- Ba3Ti2PbO9 (space group Amm2), neutral Pb interstitial, 30-atom cell, from the pure elements: r2SCAN+rVV10 (remark: doubtful: the cell, or its vacuum, may be too small for this result) energy of formation 8.9 eV
- TaPt7 (space group C2/m), neutral Ta-on-Pt antisite (next to 9 Pt and 3 Ta), 32-atom cell, Ta-rich: r²SCAN energy of formation -1.6 eV